When an O atom (bonded to 2 In and 1 Zn; 3.41 Å from the defect) at an O vacancy (charge +2; the missing O was bonded to 2 In and 1 Ga; nearest metals In at 2.2 Å, Ga at 2.3 Å, Zn at 2.8 Å and In at 3.3 Å) in reduced-density amorphous InGaZnO4 (ρ = 4.75 g cm⁻³) is calculated with r²SCAN (remark: such values missed their lab check; a learned potential made the glass; includes a lasting rearrangement of the glass), the C_Q(¹⁷O) is 4.39 MHz and the quadrupolar asymmetry parameter ηQ is 0.86.